Experimentally, AuCu (fcc, Fm-3m) has a Young's modulus of 102.97 GPa (polycrystal). L10 AuCu (P4/mmm) was studied in r²SCAN, where its DOS within ~0.4 eV of E_F equals 0.284 states/eV per atom, its arithmetic mean of the Voigt and Reuss shear moduli equals 33.61 GPa, its Young's modulus (Voigt–Reuss–Hill average) equals 94.14 GPa, its elastic stiffness c11 equals 186.1 GPa, its elastic stiffness c12 equals 140.5 GPa and its elastic stiffness c13 equals 149.6 GPa.

Within GFN1-xTB (tight binding), a neutral vacant Nb site in NbWS4 (No. 1) (36-atom cell) (remark: doubtful: this method may have relaxed the cell to another structure than the given one) is found to have a DOS within ~0.4 eV of E_F of 0.556 states/eV per atom.

Within PBEsol, P substituting for Te (site 1 of 2) in Y8GeAs3Te4 (R-3m) (1 in 8) is found to have a DOS within ~0.4 eV of E_F of 0.289 states/eV per atom.

Within HSEsol, AuCu5Sn5Bi (No. 1) is found to have a DOS within ~0.4 eV of E_F of 0.324 states/eV per atom.